Computed values

Y2MoO5 (Pnma) by r²SCAN+U → band-gap shift per unit pressure 2.2 meV/GPa, calculated V(dE_g/dV) -0.43 eV, calculated hydrostatic deformation potential of the lowest direct gap (dE/d ln V) -0.36 eV, log-log slope of magnetic moment versus volume 0.16, bulk modulus of elasticity 197 GPa
CaF₁₂Rb₂V₃ (R3̄m) by r²SCAN+U → saturation magnetisation μ_0M_s 0.28 T, P(EF) 100 %
C₁₂H₁₂F₅NO₄Ti (P1̄) by r²SCAN+rVV10 → calculated VBM–CBM gap 3.01 eV
Ba₄O₉Pt₃ (P1) by r²SCAN shifted to the HSE06 gap → index of refraction at 21° to the b-axis for a wavelength of 589 nm 2.19, refractive index (589 nm, 50° from c) 2.21, real part of the refractive index for E ∥ a at 589 nm 2.39
Li₂O₄SnZn (Pc) by r²SCAN → m*_DOS (electrons) 0.39 m₀, electron effective density of states (Nc) at room temperature 6.2e+18 per cm³, energy separation to the next conduction band 2.33 eV, hole effective mass mp* 3.3 m₀, hole DOS mass mdh 4.5 m₀, effective density of states in the valence band at room temperature 2.4e+20 per cm³
Ba₂Pd₄Sb₃Zn (P4̄m2) by r²SCAN → Fermi-level density of states 0.47 per eV per atom
Fe2Pd3Pt4 (C2/m) by r²SCAN → n(Fe 3d) per atom summed over filled states 6.4, centroid of the occupied Fe 3d PDOS (EF = 0) -3.89 eV, n(Pd 4d) per atom summed over filled states 9.3, centroid of the occupied Pd 4d PDOS (EF = 0) -3.02 eV, n(Pt 5d) per atom summed over filled states 9.0, centroid of the occupied Pt 5d PDOS (EF = 0) -3.37 eV
Ca2Ag3USe6 (C2/m) by r²SCAN+rVV10 → dNN(Ag–Se) 2.76 angstrom, dNN(U–Se) 2.76 angstrom, dNN(Ca–Se) 2.90 angstrom